* ThCr2Si2-type SrCo2Si2 [I4/mmm], +1% biaxial strain in the (001) plane: HSE06 hybrid DFT average DOS within approximately ±0.2 eV of the Fermi level 0.206 states/eV per atom, energy difference ΔE with respect to the unstrained lattice 2.245 meV atom⁻¹, mean biaxial stress (tension positive) 2.297 GPa
* Cd3PbSe4 [Pmmm], on the lattice of Ca3PbSe4: DFT (PBEsol) average DOS within approximately ±0.2 eV of the Fermi level 0.137 states/eV per atom
* C1 N3 Ru1 W3 [P-6m2], lattice parameters set to NbW3CN3 values: DFT (PBEsol) average DOS within approximately ±0.2 eV of the Fermi level 0.583 states/eV per atom
* Zr2MoS6 (zirconium molybdenum sulfide) [C2/m]: DFT-LDA average DOS within approximately ±0.2 eV of the Fermi level 0.581 states/eV per atom, largest atomic spin magnetic moment 0.000 μ_B
* Ge2 La1 Os2 Si4 Y1 [Amm2]: rev-vdW-DF2 average DOS within approximately ±0.2 eV of the Fermi level 0.380 states/eV per atom
* Mo2TiTe6 (molybdenum titanium telluride) [C2/m]: DFT-LDA (remark: doubtful) average DOS within approximately ±0.2 eV of the Fermi level 0.439 states/eV per atom
* LaNiSb (lanthanum nickel antimonide) [P6_3/mmc]: DFT (PBEsol) average DOS within approximately ±0.2 eV of the Fermi level 0.506 states/eV per atom
* As1 Bi3 Nb3 Ta1 [Pmm2], ε_[010] = +2.4%, uniaxial: HISS average DOS within approximately ±0.2 eV of the Fermi level 0.199 states/eV per atom, energy difference ΔE with respect to the unstrained lattice 4.642 meV atom⁻¹, σ (uniaxial, tension positive) 2.954 GPa
* HfNb2Si6 [C222]: AM05 average DOS within approximately ±0.2 eV of the Fermi level 0.227 states/eV per atom
* Ti2SSeTe2 [P3m1], -2.4% biaxial strain in the (0001) plane: OFR2 average DOS within approximately ±0.2 eV of the Fermi level 0.442 states/eV per atom
* MgCoGe (magnesium cobalt germanide) [P4/nmm], biaxially strained by +1.5% in the (001) plane: r2SCAN meta-GGA average DOS within approximately ±0.2 eV of the Fermi level 0.581 states/eV per atom, energy difference ΔE with respect to the unstrained lattice 4.169 meV atom⁻¹, mean biaxial stress (tension positive) 2.684 GPa
* ZrTi2CuN (zirconium titanium copper nitride) [P4/mmm]: DFT-LDA average DOS within approximately ±0.2 eV of the Fermi level 0.826 states/eV per atom